Simulation summary

Sc2Ni2Zn (Immm), (001) surface, no spin by r²SCAN -> E_surf 1.55 J m⁻²
CuNi3O6 (Cmmm), (100) surface by r²SCAN -> E_surf 1.48 J m⁻²